Computed values

With r2SCAN, we obtain for an O atom (bonded to 1 In, 1 Ga and 2 Zn; 3.62 Å from the defect) at interstitial H (charge +1; as a hydroxyl; nearest metals Zn at 2.4 Å, Zn at 2.5 Å, In at 2.6 Å, In at 2.8 Å and Ga at 3.3 Å) in amorphous InGaZnO4 (cooled at 3 K/ps) (remark: such values missed their lab check; a learned potential made the glass) a quadrupole coupling C_Q of ¹⁷O of 3.05 MHz and a field-gradient asymmetry η of 0.83.